First-principles data

DFT (LDA) gives lithium hexachloroiridate(IV) (space group #148) a net moment of 0.00 μB/atom.
DFT (PBEsol) gives Cs2RbFeF6 (space group #225) a net moment of 0.50 μB/atom.
DFT (PBEsol) predicts that FeCr2Se4 (space group #12) has a net moment of 0.85 μB/atom.
HISS gives a (010)-oriented film of manganese orthogermanate (thickness: approx. 14 Å) (remark: not the ground state) a net moment of 1.43 μB/atom.
DFT (r2SCAN) gives a (101)-oriented Fe5Al4Si surface (space group #123) (t_film = 5.5 Å) a net moment of 0.72 μB/atom.
optPBE-vdW predicts that the (100) surface of Fe8Zn (space group I4/mmm) (8.4 Å film) has a net moment of 2.26 μB/atom.
HSE06+D3(BJ) predicts that a sheet of ErSCl (space group Pmmn) (1 layer) has a net moment of 1.00 μB/atom.
PBEsol+SOC gives a (110)-oriented MoMnAs surface (space group #216) (t_film = 5.9 Å) (remark: doubtful) a net moment of 0.37 μB/atom.
HSEsol predicts that CeCuOTe (space group P4/nmm) has a net moment of 0.25 μB/atom.
WC predicts that a (100)-oriented MnCr2WO8 surface (space group #65) (t_film = 9.5 Å) (remark: not the ground state) has a net moment of 0.75 μB/atom.
DFT (LDA) predicts that a (101)-oriented CeCoSb2 surface (space group #129) (t_film = 7.8 Å) has a net moment of 0.13 μB/atom.
r²SCAN+SOC predicts that ErIr2Si2 (space group I4/mmm) has a net moment of 0.55 μB/atom.
AM05 predicts that a (100)-oriented MnNbO4 surface (space group #119) (t_film = 7.8 Å) has a net moment of 0.67 μB/atom.
DFT (PBEsol) gives a (001)-oriented film of TbScGe (thickness ≈ 8 Å, Er substituted for the outermost Tb) a net moment of 0.76 μB/atom.
In experiments on TiCo2Ge (Fm-3m), the saturation moment per atom is 0.485 μB (L2_1). DFT (LDA) predicts that TiCo2Ge (space group #225) has a net moment of 0.39 μB/atom.
PBEsol+SOC gives a (110)-oriented EuHg surface (space group #221) (t_film = 5.4 Å) a net moment of 3.57 μB/atom.